First-principles data

Within r²SCAN + spin-orbit coupling, NaH2SeI (Pmma) is found to have a valence spin splitting of 0.00 meV, a valence spin splitting coefficient α of 0.00 eV Å, a conduction spin splitting of 0.00 meV and a conduction spin splitting coefficient α of 0.00 eV Å. YFe4As12 (Im-3) was studied in r2SCAN meta-GGA, where its states at the Fermi level per eV per atom of its element (Y 4d) equals 0.089, its states at the Fermi level per eV per atom of its element (Fe 3d) equals 0.85, its states at the Fermi level per eV per atom of its element (As 4s) equals 0.007 and its states at the Fermi level per eV per atom of its element (As 4p) equals 0.11. Within r²SCAN+rVV10, C2H7NO2S (P21/c) is found to have an electrons per atom (filled shells, C 2p) of 3.3, a band centre from the valence band top (filled shells, C 2p) of -4.35 eV, an electrons per atom (filled shells, H 1s) of 0.7, a band centre from the valence band top (filled shells, H 1s) of -5.23 eV, an electrons per atom (filled shells, O 2p) of 4.8 and a band centre from the valence band top (filled shells, O 2p) of -2.68 eV. perovskite MnTiO3 was studied in r²SCAN + spin-orbit coupling, where its magnetic anisotropy constant equals 0.25 MJ/m³ and its magnetic anisotropy energy equals 0.079 meV per magnetic atom.